Simulation summary

r2SCAN gives Au2HfSe3 [#12] an electron band mass of 0.54 m_0.
LDA gives SrSiF6 [#148] an electron band mass of 0.53 m_0.
r2SCAN+D3(BJ) gives CI2Se4 [#33] (remark: doubtful: it relaxed to a cell whose proportions differ from the given one's by over 8%) an electron band mass of 0.52 m_0.
PBEsol gives BaSi7P10 [#1] an electron band mass of 0.33 m_0.